Au2InGe (gold indium germanide) (space group Pmmn)
functional: r²SCAN
nearest neighbours (Au–Ge): 2.67 Å
nearest neighbours (Au–In): 2.85 Å